Formula	Space group	Functional	Energy of mixing from MgCdS2 and MgCdSe2 in the Pmmn structure [meV/atom]
orthorhombic MgCdSeS	Pmm2	PET-OMat-S (machine-learned potential)	18.14